First-principles data

* triclinic B4 Rb4 S7 Se5 (No. 1): MS2 (remark: doubtful: it includes the strain energy of another functional's geometry) ΔH_mix relative to RbBSe₃ (P21/c) and RbBS₃ (P21/c) -8.895 meV atom⁻¹